First-principles data

O vacancy with added 2 H near the interface of Al2O3 on 4H-SiC(0001), 0.8 Å into the amorphous Al2O3 from interface 1, the Si face, (0001), of 4H-SiC against Al2O3
functional: r²SCAN
remark: one site in one model; includes a wider rearrangement of the stack; involves a charge that breaks a bond of the interface's own; not checked against measurements
binding energy (positive if bound) relative to 2 separate atoms of interstitial H 4.6 Å into the amorphous Al2O3 (Fermi level at mid-gap of 4H-SiC): -2.48 eV
binding energy (positive if bound) relative to 2 separate atoms of interstitial H 4.6 Å into the amorphous Al2O3 (Fermi level at the CBM of 4H-SiC): -5.21 eV